DFT results

Within r²SCAN, SrAl2 in I4_1/amd is found to have a formation energy of -0.24 eV/atom.
Within r²SCAN, La3CrAs5 in P6_3/mcm is found to have a D_calc of 6.71 g/cc, an energy relative to competing phases of 78 meV per atom, an atomisation energy per atom of 4.53 eV/atom and an electronic DOS g(EF) of 0.29 per eV per atom.
ScCr2ZrF12 in P1 was studied in r2SCAN+U, where its bulk modulus equals 14 GPa.
Within GGA-PBE, CeScS2 in P-3m1 is found to have a D_calc of 4.96 g/cc, an energy relative to competing phases of 122 meV per atom, an atomisation energy per atom of 5.50 eV/atom and an electronic DOS g(EF) of 1.39 per eV per atom.